Relaxed structures from a DFT study of a neutral Pb atom on Si's site in Cl-covered Si(110)

They can include metastable forms and reference structures, such as a clean host or a free molecule. Learned potentials proposed many of the starting structures, and made any amorphous part.

A slab (Cl12H12PbSi107), relaxed in r2SCAN+rVV10 with the first 24 atoms held:
132
Lattice="11.5311 0 0 0 10.8716 0 0 0 30" pbc="T T F"
H 0 0.499 6
H 3.844 0.499 6
H 7.687 0.499 6
H 1.922 3.578 6
H 5.766 3.578 6
H 9.609 3.578 6
H 0 5.934 6
H 3.844 5.934 6
H 7.687 5.934 6
H 1.922 9.014 6
H 5.766 9.014 6
H 9.609 9.014 6
Si 0 1.359 7.217
Si 3.844 1.359 7.217
Si 7.687 1.359 7.217
Si 1.922 2.718 7.217
Si 5.766 2.718 7.217
Si 9.609 2.718 7.217
Si 0 6.795 7.217
Si 3.844 6.795 7.217
Si 7.687 6.795 7.217
Si 1.922 8.154 7.217
Si 5.766 8.154 7.217
Si 9.609 8.154 7.217
Si 3.843 -0.001 9.13
Si 7.688 -0.001 9.13
Si 1.922 4.077 9.132
Si 5.765 4.077 9.132
Si 9.609 4.077 9.132
Si 0 5.434 9.128
Si 3.844 5.434 9.127
Si 7.687 5.434 9.127
Si 1.922 9.513 9.132
Si 5.765 9.514 9.132
Si 9.609 9.513 9.132
Si 0 10.87 9.128
Si 0 1.358 11.045
Si 0 6.795 11.045
Si 3.844 6.796 11.042
Si 7.687 6.796 11.042
Si 3.843 1.358 11.05
Si 7.688 1.358 11.05
Si 1.922 2.717 11.054
Si 5.766 2.716 11.052
Si 9.609 2.717 11.054
Si 1.922 8.154 11.053
Si 5.766 8.155 11.052
Si 9.609 8.154 11.053
Si 0 0 12.963
Si 1.923 4.078 12.977
Si 5.765 4.076 12.973
Si 9.608 4.078 12.977
Si 0 5.436 12.963
Si 3.845 5.436 12.957
Si 7.686 5.437 12.957
Si 1.922 9.511 12.98
Si 5.766 9.511 12.979
Si 9.609 9.511 12.979
Si 3.844 10.87 12.972
Si 7.687 10.87 12.972
Si 0 1.368 14.873
Si 3.844 1.358 14.893
Si 7.687 1.358 14.893
Si 1.925 2.72 14.903
Si 5.766 2.718 14.899
Si 9.606 2.72 14.903
Si 0 6.793 14.88
Si 3.844 6.792 14.874
Si 7.687 6.792 14.875
Si 1.922 8.152 14.906
Si 5.765 8.152 14.905
Si 9.609 8.152 14.906
Si 0 0.01 16.782
Si 3.843 0 16.814
Si 7.688 0 16.814
Si 1.923 4.069 16.838
Si 5.765 4.07 16.83
Si 9.608 4.069 16.838
Si 0 5.426 16.789
Si 3.843 5.432 16.786
Si 7.688 5.432 16.786
Si 1.914 9.52 16.831
Si 5.766 9.514 16.834
Si 9.617 9.52 16.831
Si 0 1.346 18.705
Si 3.841 1.354 18.737
Si 7.69 1.354 18.737
Si 0 6.785 18.695
Si 3.826 6.829 18.666
Si 7.705 6.829 18.666
Si 1.92 2.7 18.771
Si 5.766 2.704 18.765
Si 9.611 2.7 18.771
Si 1.904 8.159 18.759
Si 5.765 8.158 18.765
Si 9.627 8.159 18.759
Si 3.813 5.446 20.527
Si 7.718 5.446 20.528
Si 5.766 4.204 20.575
Si 0 5.38 20.565
Si 0 10.834 20.592
Si 3.833 10.837 20.627
Si 7.698 10.837 20.627
Si 1.93 4.061 20.7
Si 9.601 4.061 20.7
Si 1.918 9.492 20.718
Si 5.765 9.523 20.704
Si 9.613 9.492 20.717
Si 0.001 1.347 22.449
Si 0 6.75 22.422
Si 3.856 6.771 22.42
Si 7.675 6.771 22.42
Si 3.695 1.256 22.553
Si 7.837 1.256 22.552
Si 1.883 2.648 22.602
Si 9.649 2.648 22.603
Si 1.918 8.034 22.591
Si 9.612 8.034 22.591
Si 5.765 8.075 22.557
Pb 5.766 2.76 22.792
Cl 0 0.188 24.139
Cl -0.001 5.628 24.13
Cl 3.959 5.56 24.073
Cl 7.573 5.561 24.073
Cl 3.67 0.169 24.275
Cl 7.86 0.168 24.274
Cl 5.765 8.625 24.538
Cl 1.909 3.17 24.592
Cl 9.622 3.169 24.593
Cl 1.886 8.484 24.601
Cl 9.646 8.484 24.601
Cl 5.766 3.074 25.242

A slab (Cl12H12PbSi107), relaxed in r2SCAN+rVV10 with the first 24 atoms held:
132
Lattice="11.5311 0 0 0 10.8716 0 0 0 30" pbc="T T F"
H 0 0.499 6
H 3.844 0.499 6
H 7.687 0.499 6
H 1.922 3.578 6
H 5.766 3.578 6
H 9.609 3.578 6
H 0 5.934 6
H 3.844 5.934 6
H 7.687 5.934 6
H 1.922 9.014 6
H 5.766 9.014 6
H 9.609 9.014 6
Si 0 1.359 7.217
Si 3.844 1.359 7.217
Si 7.687 1.359 7.217
Si 1.922 2.718 7.217
Si 5.766 2.718 7.217
Si 9.609 2.718 7.217
Si 0 6.795 7.217
Si 3.844 6.795 7.217
Si 7.687 6.795 7.217
Si 1.922 8.154 7.217
Si 5.766 8.154 7.217
Si 9.609 8.154 7.217
Si 0 -0.001 9.129
Si 1.922 4.077 9.133
Si 5.765 4.078 9.129
Si 9.609 4.077 9.133
Si 0 5.435 9.128
Si 3.843 5.435 9.129
Si 7.688 5.435 9.129
Si 1.921 9.513 9.132
Si 5.765 9.513 9.132
Si 9.61 9.513 9.132
Si 3.843 10.87 9.128
Si 7.688 10.87 9.128
Si 0 1.358 11.046
Si 3.844 1.357 11.046
Si 7.687 1.357 11.046
Si 5.765 2.716 11.046
Si 0 6.795 11.045
Si 3.844 6.798 11.045
Si 7.687 6.798 11.045
Si 1.923 2.716 11.054
Si 9.608 2.715 11.054
Si 1.921 8.155 11.055
Si 5.765 8.156 11.055
Si 9.61 8.155 11.055
Si 0 0.002 12.967
Si 3.843 0.001 12.968
Si 7.688 0.001 12.968
Si 1.925 4.076 12.976
Si 5.765 4.077 12.964
Si 9.606 4.076 12.976
Si 0 5.429 12.957
Si 3.844 5.437 12.962
Si 7.687 5.437 12.962
Si 1.921 9.512 12.982
Si 5.765 9.512 12.982
Si 9.61 9.512 12.982
Si 0 1.373 14.877
Si 3.843 1.361 14.886
Si 7.688 1.361 14.886
Si 1.924 2.725 14.908
Si 5.765 2.723 14.888
Si 9.607 2.725 14.908
Si 0 6.783 14.873
Si 3.842 6.792 14.883
Si 7.688 6.792 14.883
Si 1.914 8.145 14.905
Si 9.616 8.145 14.905
Si 5.765 8.15 14.908
Si 0 0.022 16.789
Si 1.919 4.079 16.845
Si 5.765 4.074 16.817
Si 9.612 4.079 16.845
Si 0 5.442 16.798
Si 3.841 5.435 16.801
Si 7.69 5.435 16.801
Si 1.9 9.513 16.827
Si 5.765 9.511 16.836
Si 9.631 9.513 16.827
Si 3.826 10.849 16.786
Si 7.704 10.849 16.786
Si 3.822 1.329 18.693
Si 7.709 1.33 18.693
Si 0 1.368 18.713
Si 5.765 2.615 18.657
Si 0 6.81 18.705
Si 3.825 6.838 18.682
Si 7.705 6.838 18.682
Si 1.926 2.718 18.781
Si 9.605 2.718 18.781
Si 1.908 8.184 18.781
Si 5.765 8.16 18.775
Si 9.622 8.184 18.781
Si 0 5.407 20.571
Si 3.697 5.537 20.59
Si 7.834 5.538 20.59
Si 0 10.861 20.603
Si 3.846 10.863 20.613
Si 7.685 10.863 20.612
Si 1.901 4.091 20.717
Si 9.629 4.091 20.717
Si 5.765 9.533 20.705
Si 1.92 9.524 20.753
Si 9.61 9.524 20.753
Pb 5.766 4.031 20.859
Si 0 6.773 22.434
Si 3.807 1.297 22.541
Si 7.724 1.298 22.541
Si 0 1.381 22.457
Si 3.825 6.84 22.482
Si 7.705 6.84 22.482
Si 1.932 2.666 22.61
Si 9.599 2.666 22.61
Si 5.765 8.105 22.579
Si 1.895 8.091 22.664
Si 9.636 8.091 22.664
Si 5.765 2.451 22.936
Cl -0.001 5.586 24.103
Cl 3.937 5.611 24.123
Cl 7.593 5.611 24.122
Cl 3.592 0.103 24.192
Cl 7.938 0.102 24.191
Cl 0 0.229 24.151
Cl 1.941 3.161 24.612
Cl 9.589 3.161 24.613
Cl 5.765 8.657 24.566
Cl 1.795 8.494 24.686
Cl 9.736 8.494 24.686
Cl 5.765 2.976 24.917

A slab (Cl12H12PbSi107), relaxed in r2SCAN+rVV10 with the first 24 atoms held:
132
Lattice="11.5311 0 0 0 10.8716 0 0 0 30" pbc="T T F"
H 0 0.499 6
H 3.844 0.499 6
H 7.687 0.499 6
H 1.922 3.578 6
H 5.766 3.578 6
H 9.609 3.578 6
H 0 5.934 6
H 3.844 5.934 6
H 7.687 5.934 6
H 1.922 9.014 6
H 5.766 9.014 6
H 9.609 9.014 6
Si 0 1.359 7.217
Si 3.844 1.359 7.217
Si 7.687 1.359 7.217
Si 1.922 2.718 7.217
Si 5.766 2.718 7.217
Si 9.609 2.718 7.217
Si 0 6.795 7.217
Si 3.844 6.795 7.217
Si 7.687 6.795 7.217
Si 1.922 8.154 7.217
Si 5.766 8.154 7.217
Si 9.609 8.154 7.217
Si 0 -0.001 9.129
Si 1.923 4.079 9.132
Si 5.765 4.08 9.125
Si 9.608 4.079 9.132
Si 0 5.435 9.13
Si 3.843 5.437 9.129
Si 7.688 5.437 9.129
Si 1.921 9.512 9.133
Si 5.765 9.511 9.134
Si 9.61 9.512 9.133
Si 3.843 10.868 9.129
Si 7.688 10.868 9.129
Si 0 1.366 11.042
Si 3.844 1.356 11.046
Si 7.687 1.356 11.046
Si 5.765 2.716 11.037
Si 0 6.793 11.05
Si 3.843 6.795 11.049
Si 7.688 6.795 11.049
Si 1.925 2.717 11.051
Si 9.605 2.717 11.051
Si 1.92 8.154 11.056
Si 5.765 8.154 11.059
Si 9.611 8.154 11.056
Si 0 0.014 12.961
Si 3.843 0.002 12.971
Si 7.688 0.002 12.971
Si 1.925 4.068 12.98
Si 5.765 4.072 12.955
Si 9.606 4.068 12.98
Si 0 5.419 12.96
Si 3.843 5.434 12.967
Si 7.688 5.434 12.967
Si 1.913 9.521 12.976
Si 5.765 9.515 12.985
Si 9.617 9.521 12.976
Si 0 1.353 14.894
Si 3.84 1.358 14.894
Si 7.691 1.358 14.894
Si 1.919 2.715 14.913
Si 5.765 2.719 14.877
Si 9.611 2.715 14.913
Si 0 6.767 14.878
Si 3.825 6.818 14.871
Si 7.706 6.818 14.871
Si 1.896 8.15 14.89
Si 5.765 8.156 14.911
Si 9.634 8.15 14.89
Si 5.765 4.19 16.699
Si 1.925 4.068 16.847
Si 9.606 4.068 16.847
Si 0 5.427 16.813
Si 3.818 5.471 16.783
Si 7.712 5.471 16.783
Si 1.903 9.476 16.836
Si 9.628 9.476 16.836
Si 3.818 10.827 16.783
Si 7.713 10.827 16.783
Si 0 10.865 16.813
Si 5.765 9.503 16.85
Si 3.677 1.229 18.721
Si 7.854 1.229 18.721
Si 0 1.36 18.727
Si 0 6.786 18.731
Si 3.848 6.794 18.725
Si 7.683 6.794 18.725
Si 1.895 2.711 18.788
Pb 5.765 2.721 18.842
Si 9.635 2.711 18.788
Si 1.92 8.141 18.801
Si 5.765 8.148 18.787
Si 9.611 8.141 18.801
Si 0 5.404 20.618
Si 3.822 5.458 20.646
Si 7.709 5.458 20.646
Si 0 10.842 20.614
Si 3.814 10.81 20.637
Si 7.716 10.81 20.637
Si 1.929 4.081 20.726
Si 9.602 4.081 20.726
Si 5.765 9.519 20.717
Si 1.9 9.483 20.765
Si 9.631 9.484 20.764
Si 5.765 4.221 20.971
Si 0 1.36 22.469
Si 3.846 1.362 22.471
Si 7.685 1.362 22.471
Si 0 6.752 22.51
Si 3.827 6.833 22.503
Si 7.704 6.833 22.504
Si 1.925 2.646 22.598
Si 9.606 2.646 22.599
Si 5.766 8.103 22.609
Si 5.766 2.663 22.713
Si 1.89 8.077 22.664
Si 9.641 8.077 22.664
Cl 3.807 0.229 24.177
Cl 7.723 0.228 24.177
Cl 0 0.275 24.203
Cl -0.001 5.652 24.233
Cl 3.893 5.673 24.191
Cl 7.638 5.673 24.192
Cl 1.944 3.173 24.588
Cl 9.587 3.173 24.588
Cl 5.765 8.63 24.601
Cl 5.766 3.083 24.729
Cl 1.87 8.606 24.654
Cl 9.661 8.607 24.653

A slab (Cl12H12PbSi107), relaxed in r2SCAN+rVV10 with the first 24 atoms held:
132
Lattice="11.5311 0 0 0 10.8716 0 0 0 30" pbc="T T F"
H 0 0.499 6
H 3.844 0.499 6
H 7.687 0.499 6
H 1.922 3.578 6
H 5.766 3.578 6
H 9.609 3.578 6
H 0 5.934 6
H 3.844 5.934 6
H 7.687 5.934 6
H 1.922 9.014 6
H 5.766 9.014 6
H 9.609 9.014 6
Si 0 1.359 7.217
Si 3.844 1.359 7.217
Si 7.687 1.359 7.217
Si 1.922 2.718 7.217
Si 5.766 2.718 7.217
Si 9.609 2.718 7.217
Si 0 6.795 7.217
Si 3.844 6.795 7.217
Si 7.687 6.795 7.217
Si 1.922 8.154 7.217
Si 5.766 8.154 7.217
Si 9.609 8.154 7.217
Si 0 0.001 9.131
Si 1.925 4.078 9.131
Si 5.765 4.081 9.118
Si 9.606 4.078 9.131
Si 0 5.428 9.126
Si 3.844 5.438 9.13
Si 7.687 5.438 9.13
Si 1.921 9.512 9.133
Si 5.765 9.512 9.136
Si 9.61 9.512 9.133
Si 3.842 10.87 9.131
Si 7.689 10.87 9.131
Si 0 1.375 11.041
Si 3.843 1.36 11.05
Si 7.688 1.36 11.05
Si 5.765 2.721 11.028
Si 0 6.781 11.044
Si 1.925 2.725 11.056
Si 9.606 2.725 11.056
Si 3.842 6.794 11.053
Si 7.689 6.794 11.053
Si 1.913 8.145 11.051
Si 9.618 8.145 11.051
Si 5.765 8.151 11.059
Si 5.765 4.076 12.944
Si 0 0.029 12.96
Si 1.92 4.078 12.987
Si 9.611 4.078 12.987
Si 0 5.441 12.978
Si 3.84 5.437 12.978
Si 7.691 5.437 12.978
Si 1.895 9.516 12.962
Si 5.765 9.51 12.985
Si 9.635 9.516 12.962
Si 3.824 10.848 12.956
Si 7.706 10.848 12.956
Si 5.765 2.599 14.756
Si 3.818 1.321 14.873
Si 7.713 1.321 14.873
Si 0 1.368 14.9
Si 1.926 2.726 14.919
Si 9.605 2.726 14.919
Si 0 6.8 14.901
Si 3.816 6.838 14.871
Si 7.714 6.838 14.871
Si 1.902 8.189 14.903
Si 5.765 8.162 14.92
Si 9.629 8.189 14.904
Si 0 0.013 16.822
Si 3.847 0.004 16.826
Si 7.684 0.005 16.825
Si 0 5.437 16.822
Si 3.678 5.57 16.818
Si 7.853 5.57 16.818
Si 1.896 4.08 16.859
Pb 5.765 4.069 16.884
Si 9.635 4.079 16.859
Si 1.919 9.52 16.864
Si 5.765 9.514 16.855
Si 9.611 9.52 16.864
Si 0 1.371 18.737
Si 0 6.803 18.738
Si 3.819 1.325 18.773
Si 7.712 1.325 18.773
Si 1.926 2.72 18.801
Si 9.605 2.72 18.801
Si 3.816 6.841 18.758
Si 7.714 6.841 18.759
Si 1.902 8.184 18.826
Si 5.765 8.158 18.79
Si 9.629 8.184 18.826
Si 5.765 2.586 19.007
Si 0 0.009 20.643
Si 0 5.415 20.621
Si 3.841 5.413 20.614
Si 7.689 5.413 20.615
Si 1.921 4.086 20.733
Si 9.609 4.086 20.733
Si 5.765 9.524 20.724
Si 3.821 10.827 20.655
Si 7.709 10.827 20.654
Si 5.765 4.088 20.815
Si 1.893 9.522 20.772
Si 9.637 9.522 20.772
Si 0 1.385 22.501
Si 3.845 1.362 22.502
Si 7.686 1.362 22.502
Si 0 6.771 22.499
Si 3.845 6.795 22.475
Si 7.686 6.795 22.476
Si 1.928 2.662 22.619
Si 9.603 2.662 22.619
Si 1.911 8.069 22.629
Si 5.765 8.087 22.591
Si 9.62 8.069 22.628
Si 5.766 2.662 22.688
Cl 0 0.275 24.221
Cl 3.812 0.272 24.235
Cl 7.718 0.271 24.234
Cl -0.001 5.687 24.233
Cl 3.881 5.695 24.201
Cl 7.65 5.695 24.202
Cl 1.941 3.202 24.605
Cl 9.589 3.202 24.605
Cl 1.915 8.605 24.615
Cl 5.765 8.642 24.572
Cl 9.616 8.606 24.615
Cl 5.766 3.143 24.688

A slab (Cl12H12PbSi107), relaxed in r2SCAN+rVV10 with the first 24 atoms held:
132
Lattice="11.5311 0 0 0 10.8716 0 0 0 30" pbc="T T F"
H 0 0.499 6
H 3.844 0.499 6
H 7.687 0.499 6
H 1.922 3.578 6
H 5.766 3.578 6
H 9.609 3.578 6
H 0 5.934 6
H 3.844 5.934 6
H 7.687 5.934 6
H 1.922 9.014 6
H 5.766 9.014 6
H 9.609 9.014 6
Si 0 1.359 7.217
Si 3.844 1.359 7.217
Si 7.687 1.359 7.217
Si 1.922 2.718 7.217
Si 5.766 2.718 7.217
Si 9.609 2.718 7.217
Si 0 6.795 7.217
Si 3.844 6.795 7.217
Si 7.687 6.795 7.217
Si 1.922 8.154 7.217
Si 5.766 8.154 7.217
Si 9.609 8.154 7.217
Si 0 0.021 9.132
Si 1.919 4.079 9.137
Si 5.766 4.082 9.109
Si 9.612 4.079 9.137
Si 0 5.441 9.138
Si 3.839 5.439 9.139
Si 7.692 5.439 9.139
Si 1.9 9.517 9.122
Si 5.766 9.511 9.137
Si 9.631 9.517 9.122
Si 3.826 10.85 9.119
Si 7.705 10.85 9.119
Si 5.766 2.601 10.911
Si 3.819 1.324 11.036
Si 7.712 1.324 11.036
Si 3.816 6.837 11.037
Si 7.715 6.837 11.037
Si 0 1.371 11.065
Si 1.927 2.728 11.066
Si 9.604 2.728 11.066
Si 0 6.797 11.064
Si 1.902 8.186 11.054
Si 5.766 8.161 11.07
Si 9.629 8.186 11.054
Si 0 0.016 12.992
Si 3.846 0.005 12.992
Si 7.685 0.005 12.992
Si 1.897 4.08 13.003
Pb 5.765 4.076 13.025
Si 9.634 4.08 13.003
Si 0 5.438 12.993
Si 3.678 5.572 12.991
Si 7.853 5.572 12.991
Si 1.918 9.521 13.006
Si 5.766 9.515 13
Si 9.613 9.521 13.006
Si 0 1.369 14.919
Si 1.926 2.726 14.94
Si 9.605 2.726 14.94
Si 0 6.799 14.919
Si 3.815 6.839 14.943
Si 7.716 6.839 14.943
Si 5.766 8.162 14.933
Si 3.818 1.319 14.95
Si 7.713 1.319 14.95
Si 1.901 8.189 14.961
Si 9.63 8.189 14.961
Si 5.765 2.59 15.131
Si 0 5.44 16.838
Si 3.841 5.435 16.835
Si 7.69 5.435 16.835
Si 0 0.027 16.856
Si 1.92 4.077 16.874
Si 5.766 4.075 16.937
Si 9.611 4.077 16.875
Si 1.895 9.514 16.906
Si 5.766 9.508 16.873
Si 9.636 9.514 16.906
Si 3.824 10.845 16.864
Si 7.707 10.845 16.864
Si 3.843 6.795 18.749
Si 7.688 6.795 18.749
Si 0 1.38 18.764
Si 3.844 1.364 18.759
Si 7.687 1.364 18.758
Si 1.926 2.721 18.812
Si 9.605 2.721 18.812
Si 0 6.783 18.764
Si 1.913 8.138 18.822
Si 5.765 8.145 18.804
Si 9.618 8.138 18.822
Si 5.766 2.718 18.861
Si 0 5.404 20.647
Si 3.845 5.417 20.64
Si 7.686 5.417 20.64
Si 0 10.852 20.638
Si 3.842 10.852 20.643
Si 7.689 10.851 20.642
Si 1.927 4.086 20.741
Si 9.604 4.086 20.742
Si 1.921 9.521 20.742
Si 5.765 9.523 20.729
Si 9.61 9.521 20.742
Si 5.766 4.089 20.78
Si 0 1.363 22.499
Si 3.845 1.361 22.507
Si 7.686 1.361 22.507
Si 0 6.796 22.501
Si 3.845 6.804 22.496
Si 7.687 6.805 22.496
Si 1.924 2.653 22.612
Si 5.766 2.656 22.646
Si 9.608 2.653 22.612
Si 1.92 8.091 22.617
Si 5.766 8.096 22.605
Si 9.611 8.091 22.617
Cl 3.858 5.737 24.241
Cl 7.673 5.738 24.242
Cl 0 0.308 24.251
Cl 3.831 0.304 24.258
Cl 7.7 0.303 24.257
Cl 0 5.747 24.257
Cl 1.921 3.224 24.587
Cl 5.766 3.198 24.629
Cl 9.609 3.224 24.587
Cl 1.919 8.648 24.596
Cl 9.613 8.648 24.596
Cl 5.765 8.662 24.582
